DFT results

Formula  Functional  Remark  Reaction energy from total electronic energies [eV]  Thermodynamic driving force as ΔG of reaction at 200 °C, each gas at 1 bar [eV]  Thermodynamic driving force as ΔG of reaction at 300 °C, each gas at 1 bar [eV]  Thermodynamic driving force as ΔG of reaction at 400 °C, each gas at 1 bar [eV]
overall reaction WBr5(g) + (5/8) Si2H6(g) → W(s) + (5/4) SiBr4(g) + (15/8) H2(g)  r2SCAN+rVV10//rev-vdW-DF2  this method missed its lab check, putting depositions too far uphill  -3.00  -3.69  -3.82  -3.95